Computed values

Formula & System & Functional & Remark & Energy of the crystal that it was cut from relative to the bulk monoclinic (P21/c) phase [meV per cation] \\
\hline
free-standing (110) slab of tetragonal (P42/nmc) HfO2 with 8 cation layers & Miller indices referred to a 3.6 × 3.6 × 5.2 Å cell, 2 H2O adsorbed per 26 Å² surface cell on each side & one-shot HSE06 on r2SCAN+rVV10 orbitals and geometries & not checked against measurements & 155.5 \\
freestanding (101)-oriented ZrO2 thin film 8 cation layers thick, cut from the ferroelectric orthorhombic Pca2_1 phase & c-axis polarization, 1 H2O added to each side of the slab, in-plane cell area 37 Å² & PBEsol on r2SCAN+rVV10 geometries & not checked against measurements & 52.3 \\